compound	space group	method	birefringence	refractive index	experiment
TeO2 (tellurium(IV) oxide)	Fdd2, orthorhombic	HSE06, of the electrons alone, at long wavelengths	0.425	2.012	TeO2 (P41212): refractive index 2.37 (single crystal); TeO2 (tellurite, Pbca): size of the birefringence 0.35 (single crystal, at 671 nm)
SbSeI (antimony selenide iodide)	P3m1, trigonal	r2SCAN, of the electrons alone, at long wavelengths	0.973	3.350	-
K2TeOF4	Cmcm	r2SCAN, of the electrons alone, at long wavelengths	0.039	1.536	-
Li2SO4 (dilithium sulfate)	P63/m, hexagonal	r2SCAN, of the electrons alone, at long wavelengths	0.004	1.462	Li2SO4 (P21/c): size of the birefringence 0.01 (at 589 nm); Li2SO4 (monoclinic): refractive index 1.465 (at 589 nm, single value)
ordered K1.5Na0.5PO3F	P-3m1, trigonal	HSE06, of the electrons alone, at long wavelengths	0.021	1.454	-
SnBi2S4	R-3m, rhombohedral	r2SCAN, of the electrons alone	0.890	3.777	-
ZrTeS2	P21/m, monoclinic	r2SCAN, of the electrons alone	2.113	3.760	-
HgAgRbS2	Cmme, orthorhombic	r2SCAN, of the electrons alone	0.231	2.300	-
ZrNBr	R-3m	r2SCAN, of the electrons alone, at long wavelengths	0.359	2.356	-
PbClF (lead chloride fluoride)	P-62m, hexagonal	HSE06, of the electrons alone, at long wavelengths	0.076	2.078	PbClF (matlockite, P4/nmm): refractive index 2.1 (at 589 nm)
NaBe2(BO3)F2 (sodium beryllium borate fluoride)	R-3c, rhombohedral	r2SCAN, of the electrons alone, at long wavelengths	0.073	1.507	-
ThSe2 (thorium(IV) selenide)	Pnma, orthorhombic	r2SCAN, of the electrons alone, at long wavelengths	0.023	3.144	-
CsSrCl3	Pnma	r2SCAN, of the electrons alone	0.004	1.586	-
TlLiTe	Pnma, orthorhombic	r2SCAN, of the electrons alone, at long wavelengths	0.264	3.257	-
Li2CsBAs2	I4/mmm, tetragonal	r2SCAN, of the electrons alone, at long wavelengths	0.860	2.435	-
LaKTe2	R-3m, rhombohedral	r2SCAN, of the electrons alone, at long wavelengths	0.347	2.379	-
PbICl (lead chloroiodide)	Pnma, orthorhombic	r2SCAN, of the electrons alone	0.122	2.574	-
ScTlO2	R-3m, rhombohedral	HSE06, of the electrons alone, at long wavelengths	0.498	2.741	-
CuCsF4	I4/mcm, tetragonal	r2SCAN, of the electrons alone, at long wavelengths	0.113	1.554	-
Sr3As10P4	P21/c, monoclinic	r2SCAN, of the electrons alone, at long wavelengths	0.265	3.088	-
KSbO2	C2/c	HSE06, of the electrons alone, at long wavelengths	0.247	1.815	-
RhTeCl	C2/m	r2SCAN, of the electrons alone	0.751	3.149	-
ordered LiI0.5Br0.5	Pna21, orthorhombic	r2SCAN, of the electrons alone, at long wavelengths	0.012	1.706	-
Pb5Tl2F12	I4/mmm, tetragonal	r2SCAN, of the electrons alone, at long wavelengths	0.040	1.861	-